Compound, Symmetry, Method, Result
ordered Mg0.8Cd0.2Se, P3m1, "Meep, on r²SCAN+rVV10 with the gap of HSE06", flat-lens zone efficiency at λ = 633 nm 40.8 %
Ca2AlTaO6, P21/c, "MPB, on r²SCAN with the gap of HSE06", minimum wavelength for anomalous GVD in a waveguide 587 nm